{"compound": "Ni3RuSi4Ti4", "space_group": "Pm", "method": "HSE06", "density of states within about 0.4 eV of the Fermi energy [states/eV per atom]": 0.464}
{"compound": "Sn2Zn", "space_group": "Fm-3m", "system": "neutral Sn vacancy defect, supercell of 24 atoms, under tin-rich conditions", "method": "HSE06", "remark": "doubtful: it includes the strain energy of another functional's geometry", "formation enthalpy [eV]": 0.53}
{"compound": "strontium trisulfide (0 1 0)", "space_group": "Aea2", "system": "4.0-Å-thick slab", "method": "HSE06", "calculated direct band gap [eV]": 2.576}
{"compound": "Li2Na2P2Sr (11-20)", "space_group": "R-3m", "system": "11.1-Å-thick slab", "method": "r²SCAN+D3(BJ)-ATM", "calculated direct band gap [eV]": 1.364}
{"compound": "Ba2CI2N2", "space_group": "C2/m", "method": "HSE06", "calculated width of the largest electronic gap close to EF [eV]": 4.637, "calculated highest occupied to lowest unoccupied eigenvalue gap [eV]": 4.637}
{"compound": "Ba3ZrFe2O9", "space_group": "P-3m1", "system": "Ca substituting for Ba (site 2 of 2), 1 in 9", "method": "r2SCAN", "remark": "doubtful: the cells may differ in a second way, such as a distortion that only some of them made, so their differences needn't come from the stated change", "a-axis length [angstrom]": 5.670, "unit-cell parameter c [angstrom]": 6.980, "change in average atomic volume [%]": -0.447}
{"compound": "Pb4SnS4Se", "space_group": "C2/m", "system": "neutral Pb vacancy (next to 6 S), 30-atom cell", "method": "TPSS", "calculated width of the largest electronic gap close to EF [eV]": 0.373, "calculated highest occupied to lowest unoccupied eigenvalue gap [eV]": 0.000}
{"compound": "Al3PtTa2 (10-10)", "space_group": "P63/mmc", "system": "13.4-Å-thick slab", "method": "EAM (force field)", "E_surf [J/m2]": 1.37}
{"compound": "IrV8 (1 1 0)", "space_group": "I4/mmm", "system": "12.6-Å-thick slab", "method": "HISS", "electron work function [eV]": 4.97}
{"compound": "AlNiYb (10-10)", "space_group": "P-62m", "system": "5.7-Å-thick slab", "method": "PBEsol", "electron work function [eV]": 3.01}
{"compound": "ordered ZnGa1.5Al0.5In", "space_group": "C2/m", "method": "PBEsol", "density of states within about 0.4 eV of the Fermi energy [states/eV per atom]": 0.359}
{"compound": "InSbSe", "space_group": "Cm", "system": "freestanding sheet, 1-layer-thick film", "method": "r²SCAN+D3(BJ)", "cleavage energy Ecl [J/m2]": 0.25}
{"compound": "B3TaTi (0 0 1)", "space_group": "Cmcm", "system": "9.2-Å-thick slab", "method": "r2SCAN", "electron work function [eV]": 4.27}
{"compound": "Rb2MgCl2Br2", "space_group": "I4/mmm", "system": "(100) surface, 5.0 Å film", "method": "vdW-DF-cx", "ionisation energy [eV]": 5.69}
{"compound": "MoO6Zr2", "space_group": "C2/m", "method": "PBEsol", "V/N [Å³/atom]": 11.1}
{"compound": "ordered Hf0.75Zr0.25S0.5Se1.5", "space_group": "Pm", "system": "freestanding sheet, layer count 2", "method": "LDA", "ionisation energy [eV]": 5.85}